Computed values

Formula & Space group & Case & Method & Remark & Result \\
\hline
a-InGaZnO (In:Ga:Zn = 4:1:1) & - & In atom (bonded to 6 O; 3.98 Å from the defect) at an O vacancy holding one H (charge -1; as H on metal; the missing O was bonded to 2 In and 1 Ga; nearest metals In at 1.7 Å, In at 1.8 Å, In at 2.1 Å, In at 3.0 Å and In at 3.6 Å) & HSE06 on r²SCAN geometries & such values missed their lab check, which had only other elements; a learned potential made the glass; it may ionize in a larger cell; metals trap two of the electrons, and in HSE06 such forms are almost never as stable as charge +1 & indium-115 quadrupolar coupling C_Q 177 MHz \\
isolated neutral Cd–Os atom pair & - & lowest electronic state found, relative to the separated-atom limit & scalar-relativistic PBE0 & not checked against measurements; lacks spin-orbit coupling, which matters here & interatomic potential energy U(r) at r = 1.1 Å 174.5 eV; interatomic potential energy U(r) at r = 1.2 Å 113.7 eV; interatomic potential energy U(r) at r = 1.3 Å 74.63 eV; interatomic potential energy U(r) at r = 1.4 Å 49.44 eV; interatomic potential energy U(r) at r = 1.5 Å 33.00 eV; interatomic potential energy U(r) at r = 1.6 Å 21.96 eV \\
Co segregant at the N-terminated Cu(111)/WC-type TaN(0001) coincidence interface & - & 1 solute per 0.66 nm², 4:3 surface unit cell match, twist angle 30°, TaN strain -0.6% and -0.6% & r²SCAN & this method missed its lab check; an idealized interface, with no sites tried inside the TaN; the fracture surfaces are metastable & Rice-Wang change in cleavage work per impurity atom (negative when embrittling), impurity left on the Cu side of the cleaved interface 0.41 eV; ΔW$_{sep}$ (solute on the Cu fracture surface) 0.10 J m-2 \\
reaction iPr-amd* → CH3CH(CH3)NCCH3* + CH3CH(CH3)N* on Al-terminated θ-CuAl2(001) & - & iPr-amd: N,N'-diisopropylacetamidinate & RPBE//rev-vdW-DF2 & not checked against measurements & ΔE of reaction with adsorbates at infinite separation -0.88 eV \\
Ti & P6$_3$/mmc & F trapped at a vacancy, nearest neighbors of F: 5 Ti & RPBE on rescaled r²SCAN geometries & not checked against measurements & binding energy of interstitial fluorine to the vacancy excluding ZPE (positive for attraction) 0.66 eV; vacancy trap binding energy for the fluorine interstitial (attraction positive, r2SCAN ZPVE included) 0.67 eV \\
AlRu & Pm$\bar{3}$m & dissolved Mn, Δμ$_i$ ≤ 0 and vacancy E$_f$ ≥ 0 as the only bounds on the rich limits, no limits from other compounds & optB86b-vdW on r²SCAN geometries & the same calculation in r2SCAN missed its lab check; this route is in doubt & activation energy for Ru-vacancy-mediated diffusion at equilibrium under Ru-rich conditions, referenced to the most stable site 4.48 eV; equilibrium activation energy for diffusion by the Al vacancy mechanism, relative to its most stable site (Ru-rich limit) 6.42 eV; equilibrium activation energy for diffusion by the Ru vacancy mechanism, relative to its most stable site (Al-rich limit) 2.59 eV; activation energy for Al-vacancy-mediated diffusion at equilibrium under Al-rich conditions, referenced to the most stable site 9.55 eV \\
GaAs(100)-(2×2), ending in As-S pairs & - & band of the As-S stretch of S bonded to As and two Ga (mixed with the symmetric Ga-S stretch of S bonded to As and two Ga; one mode per cell), slab model with a cell area of 1.3 nm² & rev-vdW-DF2 & - & mean length of the bonds involved in the stretch 2.373 Å \\
Sc(CH$_3$NCH$_2$)(N(CH$_3$)$_2$) on Al$_3$Sc(111), mixed Al/Sc termination & - & - & RPBE//rev-vdW-DF2 & the same calculation in rev-vdW-DF2 missed its lab check & ΔE$_f$ [Sc(s), CH$_4$(g), NH$_3$(g), H$_2$(g) reference] 3.69 eV \\